Computed values

With r2SCAN+rVV10, we obtain for monoclinic Ca₅YSe₆ (space group C2/m) a stiffness coefficient c11 of 109 GPa, a stiffness coefficient c12 of 28.6 GPa, a stiffness coefficient c13 of 38.5 GPa, a stiffness coefficient c22 of 110 GPa, a stiffness coefficient c23 of 38.8 GPa and a stiffness coefficient c33 of 98.9 GPa.